Computed values

compound	symmetry	case	observed	theory	remark	result
Hf3GeO8	Immm	-	-	DFT-r2SCAN	-	density 8.673 g/cm³; mean distance to the nearest neighbour 1.974 Å; lattice constant a 6.288 Å; lattice constant b 6.695 Å; lattice constant c 6.695 Å; mean distance from the Ge site to its 6 nearest neighbours 1.933 Å
RhCsTe2	R-3m	-	-	BEEF-vdW	-	hole mass (harmonic mean over directions) 0.365 m_e
Cu3Au-type Ni3Pt	-	-	saturation moment per atom = 0.415 μB (Cu3Au type, 0 K, ordered state)	SCAN	-	magnetic moment 0.73 μB/atom
Mg2SrTeO6	R-3	at 2.5 GPa	-	DFT-PBEsol	-	volume 12.5 Å³/atom
CsClF	I4/mmm	-	-	EV93	doubtful	hole mass (harmonic mean over directions) 7.629 m_e
AlGeS2	R-3m	-	-	PET-OMAD-S (machine-learned potential)	-	formation energy -0.61 eV/atom
AuMo	P21/m	-	-	DFT-PBEsol	-	mean Fermi velocity 5.993 10⁵ m/s
RhMnCaP2	I-4m2	-	-	DFT-r2SCAN	-	lowest optical phonon at the zone centre (negative if imaginary) 172.8 cm⁻¹
ordered Ga0.75Al0.25As0.25Sb0.75	Cm	-	-	DFT-r2SCAN	doubtful	electron effective mass 0.15 m_e
SnCs2Cl5I	I4mm	-	-	N12	-	lowest optical phonon at the zone centre (negative if imaginary) -46.71 cm⁻¹; mean electronic relative permittivity 2.824; long-wavelength refractive index (mean over directions) 1.680
ZrPd2	I4/mmm	-	a = 3.41 Å (MoSi2 type)	DFT-r2SCAN	-	density 9.801 g/cm³; mean distance to the nearest neighbour 2.815 Å; lattice constant a 3.444 Å; lattice constant c 8.685 Å; mean distance from the Zr site to its 14 nearest neighbours 3.011 Å
lithium tetrathiophosphate (Li3PS4)	P-43m	-	-	LDA+SOC	-	computed smallest direct gap 1.435 eV